First-principles data

The initial uptake of PH3 with no inhibitor on bare Si(100), with buckled dimers (p(2×2)) versus methylated amorphous SiO2 (a model of SiOCH), with 2.8 Si-CH3 and 1.4 OH per nm² (precursor at 10 Pa) was studied in transition-state theory on rev-vdW-DF2//r²SCAN+rVV10 (no better than guessing on published processes) (remark: this method missed its lab check on sticking probabilities; first steps on ideal surfaces, not a film's selectivity; one patch of a glass that a learned potential made; the limits are for a further step that takes 1 s or no time; the slab may have a lower form; this approach missed its lab check on selectivity; uptake on bare Si may be too low), where its lower bound for the base-10 logarithm of the ratio of uptake rates on clean, unterminated Si versus SiOCH at 400 °C equals 19.0, its lower bound for the base-10 logarithm of the ratio of uptake rates on clean, unterminated Si versus SiOCH at 500 °C equals 14.9, its lower bound for the base-10 logarithm of the ratio of uptake rates on clean, unterminated Si versus SiOCH at 600 °C equals 11.7, its log₁₀ of the bare Si to SiOCH uptake-rate ratio at 400 °C (upper limit) equals 21.7, its log₁₀ of the bare Si to SiOCH uptake-rate ratio at 500 °C (upper limit) equals 19.2 and its log₁₀ of the bare Si to SiOCH uptake-rate ratio at 600 °C (upper limit) equals 17.3.